## LiTiRuBi (F-43m)
PET-OMat-S+D3(BJ) (machine-learned potential) results
remark: without LO-TO splitting
ω_max(Γ): 390 cm-1